Simulation summary

* an O vacancy near the interface of amorphous Al2O3 on amorphous InGaZnO4, 2.0 Å into the amorphous Al2O3 from interface 2, at a site bonded to 2 Al, Fermi level at the VBM of amorphous InGaZnO4, against O2 molecules: HSE06 (remark: one site in one model; not checked against measurements) E^f (q = +1) 2.96 eV, E^f (q = 0) 5.84 eV
* amorphous form of InGaZnO<sub>4</sub>, O atom (bonded to 3 Ga; 2.50 Å from the defect) at an O vacancy (charge +2; the missing O was bonded to 1 Ga and 2 Zn; nearest metals Zn at 2.2 Å, Ga at 2.5 Å, Zn at 2.8 Å, Ga at 3.1 Å and Ga at 3.5 Å): r2SCAN (remark: not checked against measurements; a learned potential made the glass; without the cell's charged background, about 0.2 eV higher per unit of positive charge; with the core hole its sign may differ) initial-state contribution to the O 1s binding energy shift from the average over O atoms in the defect-free film 0.39 eV, O 1s BE shift (initial state only, same atom, defective minus pristine) 0.10 eV
* the gas-phase dissociation FeCl(CO)3⁺ → FeCl(CO)2⁺ + CO: ωB97M-V//ωB97X-D3(BJ) (remark: not checked against measurements; far from the other functionals) dissociation energy D_0 0.80 eV
* isolated neutral Li–Li atom pair, lowest electronic state obtained, classical binary collision, repulsive part of the potential only, energy in the centre-of-mass frame: scalar-relativistic Hartree-Fock (remark: not checked against measurements) transport cross section at 100 eV 0.615 Å², transport cross section at 300 eV 0.215 Å², transport cross section at 1000 eV 0.0493 Å²
* ordered Hf<sub>0.5</sub>Zr<sub>0.5</sub>O<sub>2</sub> (space group #7), N<sub>O</sub> defect, polar orthorhombic phase, Hf and Zr in alternate (001) planes, charge +2, spin 1/2, on the O site with 2 Hf and 1 Zr at a mean 2.11 Å, about C1 symmetry, nucleus: O with 2 Hf at 2.12 to 2.28 Å and 2 Zr at 2.16 to 2.20 Å, 2.52 Å from the atom with the most spin: r²SCAN on HSE06 geometries C<sub>Q</sub>(¹⁷O) -1.52 MHz, local spin population from Voronoi analysis 0.014 electrons
* SiOCH, modeled as methylated amorphous SiO<sub>2</sub> with 2.8 Si-CH<sub>3</sub> and 1.4 OH per nm², reaction O-H* + Ru(EtCp)2 → O-Ru(EtCp)* + EtCpH (Ru(EtCp)2 = bis(ethylcyclopentadienyl)ruthenium) at a full inhibitor layer of butylphosphonic acid (bound by BuPO3H2 + OH* → PC4H10O3* + H2O; 0.7 per nm²), simulation cell cross-section 1.45 nm²: optB88-vdW//r²SCAN+rVV10 (remark: not checked against measurements; one patch of a glass that a learned potential made; the slab may have a lower form) E<sub>TS</sub> − E(separated reactants) 1.33 eV, energy barrier with respect to the adsorbed state 2.49 eV, TS energy on the inhibited surface relative to that on the uninhibited surface, each at its best site 0.52 eV, reaction energy from the separated reactants to the adsorbed products 0.50 eV, reaction energy between isolated reactants and isolated products 2.02 eV
* TiN (space group #225), (110) biaxial tension, equal in-plane strains, zero out-of-plane normal stress: PBEsol (remark: not checked against measurements; in r2SCAN an instability sets in before the peak) first-peak true stress of the perfect crystal in biaxial tension 60.6 GPa, biaxial engineering strain at peak stress 22 %
* amorphous In-Ga-Zn oxide (In:Ga:Zn = 2:3:1), Ga atom (bonded to 4 O; 3.97 Å from the defect) at an O vacancy holding two H (charge 0; as two H on metals; the missing O was bonded to 1 In and 2 Ga; nearest metals Ga at 1.8 Å, In at 2.1 Å, Ga at 2.5 Å, Zn at 3.3 Å and Ga at 3.4 Å): r2SCAN (remark: such values missed their lab check; a learned potential made the glass) C_Q(⁷¹Ga) -12.6 MHz, asymmetry parameter η of the electric field gradient tensor 0.82